r2SCAN + a Boltzmann size-effect model run on cubic AlScAu2 [Fm-3m], (111) surface orientation, in-plane transport direction orthogonal to [10-1], no grain boundaries, purely diffuse surface scattering (remark: not checked against measurements; its bulk resistivity comes from a calculation that missed its lab check; the phonons aren't converged; the lattice has imaginary phonons at 295 K in one or more functionals) finished: electrical resistivity as a 5 nm thin film at 295 K = 55.8 micro-ohm cm, electrical resistivity as a 10 nm thin film at 295 K = 48.6 micro-ohm cm, electrical resistivity as a 20 nm thin film at 295 K = 45.3 micro-ohm cm
r2SCAN + a Boltzmann size-effect model run on MgAlSi [Pnma], (111) top surface, current in that plane and perpendicular to [1-10], single crystal with fully diffuse surfaces (remark: not checked against measurements; its bulk resistivity comes from a calculation that missed its lab check) finished: electrical resistivity as a 5 nm thin film at 295 K = 26.8 micro-ohm cm, electrical resistivity as a 10 nm thin film at 295 K = 19.1 micro-ohm cm, electrical resistivity as a 20 nm thin film at 295 K = 15.0 micro-ohm cm
r2SCAN + a Boltzmann size-effect model run on L12 Mg3In [Pm-3m], (001) top surface, current along [100], single crystal with fully diffuse surfaces (remark: not checked against measurements; its bulk resistivity comes from a calculation that missed its lab check) finished: electrical resistivity as a 5 nm thin film at 295 K = 13.9 micro-ohm cm, electrical resistivity as a 10 nm thin film at 295 K = 10.3 micro-ohm cm, electrical resistivity as a 20 nm thin film at 295 K = 8.24 micro-ohm cm
r2SCAN + a Boltzmann size-effect model run on tetragonal Ru2YSi2 [I4/mmm], (100) surface orientation, in-plane transport direction orthogonal to [010], no grain boundaries, purely diffuse surface scattering (remark: not checked against measurements; its bulk resistivity comes from a calculation that missed its lab check) finished: electrical resistivity as a 5 nm thin film at 295 K = 18.6 micro-ohm cm, electrical resistivity as a 10 nm thin film at 295 K = 14.9 micro-ohm cm, electrical resistivity as a 20 nm thin film at 295 K = 12.9 micro-ohm cm
PBEsol + a Boltzmann size-effect model run on hexagonal close-packed titanium, (10-10) surface orientation, in-plane transport direction orthogonal to [-12-10], no grain boundaries, purely diffuse surface scattering (remark: the lattice has imaginary phonons at 295 K in one or more functionals) finished: electrical resistivity as a 5 nm thin film at 295 K = 58.6 micro-ohm cm, electrical resistivity as a 10 nm thin film at 295 K = 52.8 micro-ohm cm, electrical resistivity as a 20 nm thin film at 295 K = 49.9 micro-ohm cm
r2SCAN + a Boltzmann size-effect model run on orthorhombic Pd2Ta [Immm], (100)-oriented single crystal, current direction [010], completely diffuse boundary scattering at the surfaces (remark: not checked against measurements; its bulk resistivity comes from a calculation that missed its lab check) finished: electrical resistivity as a 5 nm thin film at 295 K = 20.9 micro-ohm cm, electrical resistivity as a 10 nm thin film at 295 K = 16.9 micro-ohm cm, electrical resistivity as a 20 nm thin film at 295 K = 14.7 micro-ohm cm
r2SCAN + a Boltzmann size-effect model run on cubic InPtLi2 [F-43m], (110)-oriented single crystal, current direction [1-10], completely diffuse boundary scattering at the surfaces (remark: not checked against measurements; its bulk resistivity comes from a calculation that missed its lab check) finished: electrical resistivity as a 5 nm thin film at 295 K = 15.1 micro-ohm cm, electrical resistivity as a 10 nm thin film at 295 K = 12.1 micro-ohm cm, electrical resistivity as a 20 nm thin film at 295 K = 10.4 micro-ohm cm
r2SCAN + a Boltzmann size-effect model run on orthorhombic Ni4YSi [Cmmm], top surface (100), transport within that plane at right angles to [001], monocrystalline, completely diffuse boundary scattering, cell chosen with a < b (remark: not checked against measurements; its bulk resistivity comes from a calculation that missed its lab check) finished: electrical resistivity as a 5 nm thin film at 295 K = 22.7 micro-ohm cm, electrical resistivity as a 10 nm thin film at 295 K = 17.2 micro-ohm cm, electrical resistivity as a 20 nm thin film at 295 K = 14.3 micro-ohm cm
r2SCAN + a Boltzmann size-effect model run on hcp ruthenium, (10-11)-oriented single crystal, current direction [-12-10], completely diffuse boundary scattering at the surfaces finished: electrical resistivity as a 5 nm thin film at 295 K = 11.4 micro-ohm cm, electrical resistivity as a 10 nm thin film at 295 K = 9.34 micro-ohm cm, electrical resistivity as a 20 nm thin film at 295 K = 8.15 micro-ohm cm
r2SCAN + a Boltzmann size-effect model run on C49 titanium disilicide, (001) surface orientation, in-plane transport direction orthogonal to [100], no grain boundaries, purely diffuse surface scattering (remark: not checked against measurements; its bulk resistivity comes from a calculation that missed its lab check) finished: electrical resistivity as a 5 nm thin film at 295 K = 84.6 micro-ohm cm, electrical resistivity as a 10 nm thin film at 295 K = 62.9 micro-ohm cm, electrical resistivity as a 20 nm thin film at 295 K = 50.2 micro-ohm cm
r2SCAN + a Boltzmann size-effect model run on NiAs-type platinum monobismuthide, (10-10)-oriented single crystal, current direction [-12-10], completely diffuse boundary scattering at the surfaces (remark: not checked against measurements; its bulk resistivity comes from a calculation that missed its lab check) finished: electrical resistivity as a 5 nm thin film at 295 K = 17.7 micro-ohm cm, electrical resistivity as a 10 nm thin film at 295 K = 14.3 micro-ohm cm, electrical resistivity as a 20 nm thin film at 295 K = 12.3 micro-ohm cm
r2SCAN + a Boltzmann size-effect model run on orthorhombic Ga3Ni5 [Cmmm], (111) top surface, current along [1-10], single crystal, fully diffuse surfaces, setting with a < b (remark: not checked against measurements; its bulk resistivity comes from a calculation that missed its lab check) finished: electrical resistivity as a 5 nm thin film at 295 K = 26.2 micro-ohm cm, electrical resistivity as a 10 nm thin film at 295 K = 20.3 micro-ohm cm, electrical resistivity as a 20 nm thin film at 295 K = 17.2 micro-ohm cm
r2SCAN + a Boltzmann size-effect model run on LiPdIn2 [Fm-3m], (111) top surface, current in that plane and perpendicular to [10-1], single crystal with fully diffuse surfaces (remark: not checked against measurements; its bulk resistivity comes from a calculation that missed its lab check) finished: electrical resistivity as a 5 nm thin film at 295 K = 23.8 micro-ohm cm, electrical resistivity as a 10 nm thin film at 295 K = 16.8 micro-ohm cm, electrical resistivity as a 20 nm thin film at 295 K = 13.0 micro-ohm cm
r2SCAN + a Boltzmann size-effect model run on orthorhombic ScNiAl2 [Cmcm], (010) surface orientation, in-plane transport direction orthogonal to [100], no grain boundaries, purely diffuse surface scattering (remark: not checked against measurements; its bulk resistivity comes from a calculation that missed its lab check) finished: electrical resistivity as a 5 nm thin film at 295 K = 35.8 micro-ohm cm, electrical resistivity as a 10 nm thin film at 295 K = 30.7 micro-ohm cm, electrical resistivity as a 20 nm thin film at 295 K = 27.8 micro-ohm cm
r2SCAN + a Boltzmann size-effect model run on hexagonal tantalum diboride, (0001) surface orientation, in-plane transport direction orthogonal to [11-20], no grain boundaries, purely diffuse surface scattering (remark: not checked against measurements; its bulk resistivity comes from a calculation that missed its lab check) finished: electrical resistivity as a 5 nm thin film at 295 K = 17.5 micro-ohm cm, electrical resistivity as a 10 nm thin film at 295 K = 14.6 micro-ohm cm, electrical resistivity as a 20 nm thin film at 295 K = 13.1 micro-ohm cm
r2SCAN + a Boltzmann size-effect model run on cubic Laves phase Cu2Mg, (110) surface orientation, in-plane transport direction orthogonal to [1-10], no grain boundaries, purely diffuse surface scattering (remark: not checked against measurements; its bulk resistivity comes from a calculation that missed its lab check) finished: electrical resistivity as a 5 nm thin film at 295 K = 15.6 micro-ohm cm, electrical resistivity as a 10 nm thin film at 295 K = 10.0 micro-ohm cm, electrical resistivity as a 20 nm thin film at 295 K = 7.12 micro-ohm cm
r2SCAN + a Boltzmann size-effect model run on orthorhombic LuGe2 [Cmcm], (100)-oriented single crystal, current direction [001], completely diffuse boundary scattering at the surfaces (remark: not checked against measurements; its bulk resistivity comes from a calculation that missed its lab check) finished: electrical resistivity as a 5 nm thin film at 295 K = 26.8 micro-ohm cm, electrical resistivity as a 10 nm thin film at 295 K = 21.5 micro-ohm cm, electrical resistivity as a 20 nm thin film at 295 K = 18.8 micro-ohm cm
RPBE + a Boltzmann size-effect model run on cubic GaAuLi2 [F-43m], orientation-averaged, single crystal, diffuse surface scattering (p = 0) (remark: not checked against measurements; its bulk resistivity comes from a calculation that missed its lab check) finished: electrical resistivity as a 5 nm thin film at 295 K = 19.6 micro-ohm cm, electrical resistivity as a 10 nm thin film at 295 K = 15.2 micro-ohm cm, electrical resistivity as a 20 nm thin film at 295 K = 12.9 micro-ohm cm, electrical resistivity as a 50 nm thin film at 295 K = 11.5 micro-ohm cm
r2SCAN + a Boltzmann size-effect model run on monoclinic AlAu [P21/m], (100) surface orientation, in-plane transport direction orthogonal to [010], no grain boundaries, purely diffuse surface scattering (remark: not checked against measurements; its bulk resistivity comes from a calculation that missed its lab check) finished: electrical resistivity as a 5 nm thin film at 295 K = 12.4 micro-ohm cm, electrical resistivity as a 10 nm thin film at 295 K = 10.2 micro-ohm cm, electrical resistivity as a 20 nm thin film at 295 K = 9.12 micro-ohm cm
PBEsol + a Boltzmann size-effect model run on orthorhombic Ru2Si [Pnma], orientation-averaged, single crystal, diffuse surface scattering (p = 0) (remark: not checked against measurements; its bulk resistivity comes from a calculation that missed its lab check) finished: electrical resistivity as a 5 nm thin film at 295 K = 52.0 micro-ohm cm, electrical resistivity as a 10 nm thin film at 295 K = 45.0 micro-ohm cm, electrical resistivity as a 20 nm thin film at 295 K = 41.5 micro-ohm cm, electrical resistivity as a 50 nm thin film at 295 K = 39.6 micro-ohm cm
r2SCAN + a Boltzmann size-effect model run on tetragonal Mo3B2 [P4/mbm], (100) surface orientation, in-plane transport direction orthogonal to [001], no grain boundaries, purely diffuse surface scattering (remark: not checked against measurements; its bulk resistivity comes from a calculation that missed its lab check) finished: electrical resistivity as a 5 nm thin film at 295 K = 27.5 micro-ohm cm, electrical resistivity as a 10 nm thin film at 295 K = 23.1 micro-ohm cm, electrical resistivity as a 20 nm thin film at 295 K = 20.9 micro-ohm cm
r2SCAN + a Boltzmann size-effect model run on Pd5AgP [P4/mmm], (110) top surface, current along [1-10], single crystal with fully diffuse surfaces (remark: not checked against measurements; its bulk resistivity comes from a calculation that missed its lab check) finished: electrical resistivity as a 5 nm thin film at 295 K = 25.3 micro-ohm cm, electrical resistivity as a 10 nm thin film at 295 K = 17.3 micro-ohm cm, electrical resistivity as a 20 nm thin film at 295 K = 13.0 micro-ohm cm
r2SCAN + a Boltzmann size-effect model run on D022 Ni3V [I4/mmm], (100) surface orientation, in-plane transport direction orthogonal to [010], no grain boundaries, purely diffuse surface scattering (remark: not checked against measurements; its bulk resistivity comes from a calculation that missed its lab check) finished: electrical resistivity as a 5 nm thin film at 295 K = 23.3 micro-ohm cm, electrical resistivity as a 10 nm thin film at 295 K = 17.9 micro-ohm cm, electrical resistivity as a 20 nm thin film at 295 K = 15.0 micro-ohm cm
RPBE + a Boltzmann size-effect model run on tetragonal Au2Y [I4/mmm], orientation-averaged, single crystal, diffuse surface scattering (p = 0) (remark: not checked against measurements; its bulk resistivity comes from a calculation that missed its lab check) finished: electrical resistivity as a 5 nm thin film at 295 K = 27.3 micro-ohm cm, electrical resistivity as a 10 nm thin film at 295 K = 19.9 micro-ohm cm, electrical resistivity as a 20 nm thin film at 295 K = 15.8 micro-ohm cm, electrical resistivity as a 50 nm thin film at 295 K = 13.4 micro-ohm cm